Computed values

When AgUNbO<sub>6</sub> (P-31c, #163) is calculated with r2SCAN shifted to the HSE06 gap, the onset of direct absorption at 1 per μm is 3.03 eV, the calculated onset above band gap is 0.16 eV, the onset of direct absorption at 10 per μm is 3.34 eV, the direct absorption at 589 nm is 0.00 per μm and the efficiency of an ideal solar cell 0.5 μm thick by direct absorption is 4.2 %.
When Np<sub>2</sub>Rh<sub>2</sub>In (P4/mbm, #127) is calculated with r2SCAN meta-GGA, the states at the Fermi level per eV per atom of its element (Np 6d) is 0.42, the states at the Fermi level per eV per atom of its element (Np 5f) is 0.73, the states at the Fermi level per eV per atom of its element (Rh 4d) is 0.40, the states at the Fermi level per eV per atom of its element (In 5s) is 0.051 and the states at the Fermi level per eV per atom of its element (In 5p) is 0.37.
We ran r2SCAN meta-GGA on Co4ZnAl5 (P4/mmm) and found that its resistivity times mean free path along worst axis is 55.3 ×10⁻¹⁶ Ω m².
When BaNiRhSn<sub>2</sub> (I-4m2, #119) is calculated with r2SCAN meta-GGA, the states at Fermi level with spin-orbit coupling is 0.70 per eV per atom.
When Sc<sub>3</sub>ZrIr (C2/m, #12) is calculated with r2SCAN meta-GGA, the electrons outside the atoms per formula unit is 0.08.
When Ni<sub>2</sub>Rh<sub>9</sub>Cu (P4/mmm, #123) is calculated with r2SCAN meta-GGA, the volume is 13.2 Å³/atom.
When LaInGa (Imma, #74) is calculated with r2SCAN meta-GGA, the electrons per atom (filled shells, La 5d) is 2.0, the band centre from the Fermi level (filled shells, La 5d) is -1.59 eV, the electrons per atom (filled shells, La 4f) is 0.1, the band centre from the Fermi level (filled shells, La 4f) is -1.30 eV, the electrons per atom (filled shells, In 5s) is 1.0 and the band centre from the Fermi level (filled shells, In 5s) is -6.03 eV.
When Hf4Fe4Si7 (I4/mmm) is calculated with r2SCAN meta-GGA, the states at the Fermi level is 0.35 per eV per atom.
We ran r2SCAN meta-GGA on Bi<sub>3</sub>O<sub>2</sub>(AsO<sub>4</sub>)<sub>2</sub> (P-1, #2) and found that its mean electron mass is 3.90 m_e.
We ran r2SCAN meta-GGA on Ca2In2O5 (Ima2) and found that its distance to the next valence band is 0.74 eV.
We ran r2SCAN+rVV10 on La6Sb3AsP2 (C2/m) and found that its shear modulus is 38.8 GPa, its Young's modulus is 97.3 GPa, its Poisson ratio is 0.25, its density is 5.89 g/cm³, its hydrostatic bulk modulus is 65.5 GPa and its universal anisotropy index is 1.0.
When Sr<sub>3</sub>Mg<sub>2</sub>Ga<sub>4</sub> (C2/m, #12) is calculated with r2SCAN meta-GGA, the absorption of a small sphere in water (400 to 700 nm) is 19 μm²/μm³ and the absorption of a small sphere in water (700 to 1350 nm) is 6.7 μm²/μm³.
When YNiGe<sub>3</sub> (Cmmm, #65) is calculated with r2SCAN meta-GGA, the states at the Fermi level is 0.25 per eV per atom.
When Na2Si3O7 (C2/c) is calculated with r2SCAN meta-GGA, the mean electron mass is 0.46 m_e.
We ran r2SCAN+rVV10 on Tl<sub>2</sub>CaTa<sub>2</sub>O<sub>7</sub> (C2/m, #12) and found that its mean electron mass is 0.48 m_e.
When TlCeMnS<sub>3</sub> (Pnma, #62) is calculated with r2SCAN meta-GGA, the field gradient Vzz (Tl) is -5.42 ×10²¹ V/m², the field gradient's asymmetry (Tl) is 0.26, the field gradient Vzz (Mn) is 4.54 ×10²¹ V/m², the field gradient's asymmetry (Mn) is 0.21, the quadrupole coupling size (Mn) is 36.2 MHz and the highest NQR line (Mn) is 10.8 MHz.
We ran r2SCAN shifted to the HSE06 gap + spin-orbit coupling on Bi<sub>2</sub>GeO<sub>5</sub> (Cm, #8) and found that its refractive index at 589 nm (at 55° from c) is 2.09, its refractive index at 589 nm (at 14° from a) is 2.29 and its refractive index at 589 nm (along b) is 2.34.
When Dy<sub>2</sub>S<sub>2</sub>ICl (Pmm2, #25) is calculated with r2SCAN+rVV10, the volume is 29.8 Å³/atom.
When BaLa<sub>2</sub>O<sub>4</sub> (C2/c, #15) is calculated with r2SCAN meta-GGA, the electron mass (at 2° from the normal to the ab plane) is 0.53 m_e, the electron mass (along b) is 0.55 m_e and the electron mass (at 2° from a) is 0.74 m_e.
We ran r2SCAN meta-GGA on Sr<sub>6</sub>Ag<sub>2</sub>Au (P2<sub>1</sub>/c, #14) and found that its volume is 40.0 Å³/atom.
When h-LuFeO<sub>3</sub> (P6<sub>3</sub>cm, #185) is calculated with r2SCAN+U, the distance to the next valence band of its spin is 0.00 eV.
We ran r2SCAN+rVV10 on C<sub>2</sub>H<sub>2</sub>Cl<sub>2</sub>Cu<sub>2</sub>N<sub>3</sub> (Pnna, #52) and found that its electrons per atom (filled shells, H 1s) is 0.7, its band centre from the valence band top (filled shells, H 1s) is -8.01 eV, its electrons per atom (filled shells, Cl 3p) is 5.6 and its band centre from the valence band top (filled shells, Cl 3p) is -3.64 eV.
When Ti<sub>2</sub>VSn (Ama2, #40) is calculated with r2SCAN meta-GGA, the nearest neighbours (Ti–Ti) is 2.54 Å, the nearest neighbours (Ti–V) is 2.55 Å and the nearest neighbours (Ti–Sn) is 2.87 Å.
When Fe<sub>7</sub>O<sub>2</sub>F<sub>14</sub> (P-1, #2) is calculated with r2SCAN+U, the energy of formation is -2.39 eV/atom.
When Ag4GaAl (P-1) is calculated with r2SCAN meta-GGA, the electrons per atom (filled shells, Al 3p) is 2.5 and the band centre from the Fermi level (filled shells, Al 3p) is -3.91 eV.
When Fe<sub>7</sub>Ni<sub>5</sub> (Cmmm, #65) is calculated with r2SCAN meta-GGA, the log moment slope with log volume is 0.49 and the hydrostatic bulk modulus is 185 GPa.
We ran r2SCAN meta-GGA on Nb<sub>6</sub>VPd (I4/mmm, #139) and found that its net moment is 0.00 μB/atom.
When MnFeCrO<sub>4</sub> (P4<sub>1</sub>22, #91) is calculated with r2SCAN+U shifted to the HSE06 gap, the refractive index at long wavelengths is 2.23, the electronic permittivity is 4.96, the refractive index at 589 nm is 2.38, the birefringence at long wavelengths is 0.004, the birefringence at 589 nm is 0.013 and the onset of direct absorption at 1 per μm is 2.71 eV.
We ran r2SCAN+U on K<sub>4</sub>NiPd<sub>3</sub>O<sub>8</sub> (C2/m, #12) and found that its energy above hull is 78 meV/atom and its density is 5.19 g/cm³.
When SrMg<sub>8</sub>Pd<sub>4</sub> (I4/mmm, #139) is calculated with r2SCAN meta-GGA, the colour CIELAB (L*) is 90, the colour CIELAB (a*) is -2, the colour CIELAB (b*) is 12 and the colour CIELAB (C*) is 12.
We ran r2SCAN meta-GGA on UAs (R-3m, #166) and found that its interband ε2 (0.5 eV) is 24, its interband ε2 (0.75 eV) is 18, its interband ε2 (1 eV) is 15, its interband ε2 (1.25 eV) is 11, its interband ε2 (1.5 eV) is 9.0 and its interband ε2 (2 eV) is 8.5.
We ran r2SCAN meta-GGA on TaFe<sub>9</sub>Al<sub>2</sub> (P4/mmm, #123) and found that its field gradient Vzz (Ta) is -9.57 ×10²¹ V/m², its field gradient's asymmetry (Ta) is 0.00, its quadrupole coupling size (Ta) is 734 MHz, its highest NQR line (Ta) is 157 MHz, its field gradient Vzz (Al) is -0.12 ×10²¹ V/m² and its field gradient's asymmetry (Al) is 0.00.